{"formula": "Si0.5Ge0.5(100)-(2×1):Cl with one Cl per dimer atom", "case": "surface Cl atom (bonded to Ge; 0.1 Å below the surface's top heavy atom; one of 4 alike)", "xc": "r2SCAN+rVV10", "remark": "one random arrangement of the alloy", "Cl–Ge bond length [Å]": 2.16}